Q: What does r2SCAN meta-GGA give for the cubic Ga<sub>2</sub>RhRu(111) surface in Fm-3m, cubic (top layer a half layer of Rh, then Ga)?
A: The work function is 4.78 eV.